DFT results

v2-sregTM gives Ni3HgAl2 [P4/mmm] a N(E) within ~0.4 eV of EF of 0.480 states/eV per atom. EV93 gives Ru2SiGe [R-3m] (periodic 4/4 multilayer) a N(E) within ~0.4 eV of EF of 0.209 states/eV per atom. optB88-vdW gives LaYN2 [P4/mmm] (periodic 3/3 multilayer) a N(E) within ~0.4 eV of EF of 0.128 states/eV per atom. DFT (LDA) predicts that Ti2Ta2GeSi [P4mm] has a N(E) within ~0.4 eV of EF of 0.624 states/eV per atom. DFT (LDA) predicts that Hf3Zr3FeSe2 [P-62m] (periodic 1/1 multilayer) has a N(E) within ~0.4 eV of EF of 0.791 states/eV per atom. hybrid DFT (HSE06) gives Ag2Cd2InGa [Pm] (remark: doubtful: it relaxed to a cell whose proportions differ from the given one's by over 8%) a N(E) within ~0.4 eV of EF of 0.247 states/eV per atom. rSCAN predicts that Nb2MoRu4Ag [P4/mmm] has a N(E) within ~0.4 eV of EF of 0.779 states/eV per atom. revTPSS gives LaNiSnSi [Cmcm] a N(E) within ~0.4 eV of EF of 0.397 states/eV per atom. vdW-DF-cx gives PuSn2 [P6/mmm] a N(E) within ~0.4 eV of EF of 2.116 states/eV per atom, a spin polarization near the Fermi level of 69.76 % and a maximum site-projected spin moment of 5.472 μB. DFT-PBEsol predicts that Nb10CuAg [Cmmm] (periodic 1/1 multilayer) has a N(E) within ~0.4 eV of EF of 0.975 states/eV per atom. DFT (LDA) predicts that HfNbPt2Si2 [Pmn21] has a N(E) within ~0.4 eV of EF of 0.468 states/eV per atom. r2SCAN+SOC gives tungsten hemiboride [I4/mcm] a N(E) within ~0.4 eV of EF of 0.489 states/eV per atom. DFT-PBEsol predicts that Ni6CuAu [P2/m] (periodic 1/1 multilayer) has a N(E) within ~0.4 eV of EF of 1.439 states/eV per atom, a spin polarization near the Fermi level of -54.31 % and a maximum site-projected spin moment of 0.545 μB. OFR2 predicts that Cu5Au5Sn2 [P21] (periodic 2/2 multilayer) has a N(E) within ~0.4 eV of EF of 0.286 states/eV per atom. vdW-DF3-opt2 gives PtPdSi [P4/nmm] a N(E) within ~0.4 eV of EF of 0.227 states/eV per atom. DFT-PBEsol predicts that TaVNi6 [Pmm2] (periodic 1/1 multilayer) has a N(E) within ~0.4 eV of EF of 0.759 states/eV per atom.